Computed values

When Al-site Hf next to Al-site Ga in AlN (charge 0, spin 1/2, about C1 symmetry, nucleus: Al with 4 N at 1.87 to 1.90 Å, 5.34 Å from the atom with the most spin) is calculated with r2SCAN on HSE06 geometries, the ²⁷Al quadrupolar coupling constant is 2.26 MHz and the atomic spin population (Voronoi partitioning) is 0.008 electrons. We ran HSE06 on Mg on Al's site in θ-Al2O3 (C2/m) (charge 0, spin 1/2, on the Al site with 6 O at a mean 1.93 Å, about C1 symmetry, nucleus: Al with 6 O at 1.87 to 1.96 Å, 1.96 Å from the atom with the most spin) (remark: HSE06, which gave the structure, may spread the hole too far) and found that its ²⁷Al quadrupolar coupling constant is 4.62 MHz, its quadrupolar asymmetry parameter η$_Q$ is 0.31, its atomic spin population (Voronoi partitioning) is -0.006 electrons, its N$_s$↑ − N$_s$↓ in the atom's PAW sphere is -0.002 electrons, its p contribution to the site's PAW-sphere spin magnetisation is -0.004 electrons and its atomic d spin population ρ$_d$ (PAW sphere) is -0.002 electrons. We ran DD-PBE0 on HSE06 geometries on Zr-site Ta next to Zr-site Al in monoclinic O$_2$Zr (No. 14) (charge -1, spin 1/2, about C1 symmetry, nucleus: Al with 6 O at 1.86 to 2.12 Å, part of the defect, 3.77 Å from the atom with the most spin) and found that its ²⁷Al quadrupolar coupling constant is -3.13 MHz and its atomic spin population (Voronoi partitioning) is 0.001 electrons.